Q: What does r2SCAN+rVV10//rev-vdW-DF2 give for the reaction MoCp2Cl2* → Mo(cyclo[CCHCHCHCH])CpCl2* + H* on Mo(110) precovered with 3.4 C2H5 per nm² (1.75 nm² cell) (remark: the same calculation in rev-vdW-DF2 missed its lab check on clean surfaces' barriers; any barrier to entering the layer is left out; further bonds break past the saddle)?
A: The transition-state energy relative to the gas-phase reactant is -2.58 eV.

Task: estimate the rev-vdW-DF2 result for the reaction Si2H6* → 2 SiH3* on Ru(10-15) precovered with 2.4 Me-amd per nm² (1.69 nm² cell, Me-amd: N,N'-dimethylacetamidinate) (remark: this method missed its lab check on clean surfaces' barriers; the barrier may be far too high, as the path may not begin at the reactant's lowest pose; any barrier to entering the layer is left out; only an estimate, as no saddle converged).
Answer: transition-state energy relative to the gas-phase reactant -3.45 eV